Simulation summary

Calculations on CsTaO2(OH)2 [P31m] with r2SCAN yield a volumetric mass density of 6.02 g/cm³, an energy relative to the most stable decomposition products of 45 meV/atom and an energy of cohesion of 5.23 eV/atom.